Simulation summary

Compound  Symmetry  Case  Method  Remark  Result  lab value
orthorhombic Cu<sub>3</sub>InO<sub>2</sub>  Pccm  neutral Cu antisite on the In site, 24-atom simulation cell  r2SCAN  -  density of states within about 0.4 eV of the Fermi level 0.162 states/eV per atom  -
rhombohedral InVO<sub>3</sub>  R3c  -  TPSS  doubtful: it includes the strain energy of another functional's geometry  energy of formation -1.91 eV per atom  -
tetragonal Zn<sub>2</sub>PdNb  P4/mmm  -  PBEsol+DMFT  -  largest lasting moment of a d shell in the paramagnet 0.096 μB; largest instantaneous moment of a d shell 1.778 μB; mass enhancement of the quasiparticles 1.088  -
MgPbSnS3  P3m1  (11-20) surface, 5.9 Å film  HSE06  -  ionization potential 4.53 eV  -
rhombohedral Mn<sub>2</sub>K<sub>3</sub>O<sub>8</sub>  R-3m  -  LDA  -  density of states within about 0.4 eV of the Fermi level 0.467 states/eV per atom; spin polarisation near the Fermi level 55.06 %; largest spin moment on one atom 0.418 μB  -
cubic NiCu<sub>3</sub>Co<sub>16</sub>Ti<sub>4</sub>  P-43m  -  EAM (force field)  -  shear modulus (Hill average) 61.91 GPa; Young's modulus (Hill average) 163.6 GPa; highest zone-centre vibration of the computed cell 441.8 cm⁻¹; energy of mixing from TiCo4Cu and TiCo4Ni in the F-43m structure -0.038 meV/atom; Poisson's ratio (Hill average) 0.322; longitudinal speed of sound in a polycrystal 5.561 km/s  -
trigonal Al<sub>2</sub>Fe<sub>7</sub>  P-3m1  neutral missing Al atom, 36-atom simulation cell  HSE06  -  density of states within about 0.4 eV of the Fermi level 0.343 states/eV per atom; spin polarisation near the Fermi level -28.52 %; net spin moment of the cell 73.07 μB; largest spin moment on one atom 3.020 μB  -
monoclinic lanthanum scandate (LaScO<sub>3</sub>)  P2<sub>1</sub>/m  (001) surface, film thickness 6.4 Å  HISS+SOC  -  ionization potential 6.68 eV  -
tetragonal NiCo<sub>2</sub>Fe<sub>2</sub>  I4mm  -  BEEF-vdW  doubtful: it includes the strain energy of another functional's geometry  energy of formation 0.02 eV per atom  -
tetragonal PbCaS<sub>2</sub>  P4/mmm  -  PBEsol  -  elastic constant C44 21.21 GPa; Poisson's ratio (Hill average) 0.263; longitudinal speed of sound in a polycrystal 4.446 km/s; transverse speed of sound in a polycrystal 2.522 km/s; elastic Debye temperature 288.1 K  -
rhombohedral W<sub>2</sub>NbTaC<sub>3</sub>  R3m  neutral missing Ta atom, 28 atoms per supercell, pure elements as reference  BEEF-vdW  doubtful: it includes the strain energy of another functional's geometry  defect formation energy 2.57 eV  -
Ag2ZnSiS4  Pc  In substituting for Zn, 1 in 4  PBEsol  doubtful: the moment doesn't fit the electron count, so bands are partly filled on this k-mesh  computed widest gap near the Fermi level 0.983 eV; computed gap between filled and empty levels 0.000 eV  undoped Ag2ZnSiS4 (Pc): optical gap 3.28 eV